MACE-MPA-0 (machine-learned potential) gives AlCu2Ru (Fm-3m, no. 225) a lowest zone-center optical phonon frequency (negative if imaginary) of 169.1 cm-1. PBE gives Cs2Rb2PBr (R-3m, no. 166) a lowest zone-center optical phonon frequency (negative if imaginary) of 32.12 cm-1. PBEsol predicts that ZnMgO2 (P3m1, no. 156) has a lowest zone-center optical phonon frequency (negative if imaginary) of 131.0 cm-1, a direction-averaged optical dielectric constant of 3.804 and an orientationally averaged refractive index in the long-wavelength limit of 1.950. r2SCAN gives wurtzite InAs (P63mc) a lowest zone-center optical phonon frequency (negative if imaginary) of 41.78 cm-1.